Simulation summary

At the r2SCAN on r2SCAN+rVV10 geometries level, a surface Ta atom (bonded to 10 Ta, and to 2 Cl and Si of the adsorbate; 0.2 Å above the adsorbate-free surface's top heavy atom; one of 3 alike) beside reacted Si2Cl6 (split into ClSi (on Ta), 5 × Cl (on Ta) and Si (on Ta)) on clean (110) surface of tantalum (coverage 0.81 × 10¹⁴ cm⁻²) (remark: other products may be lower) shows a Bader effective charge of tantalum in the ground state of 0.48 e and a Bader charge on core-ionised Ta, counting the hole's positive charge of -0.23 e.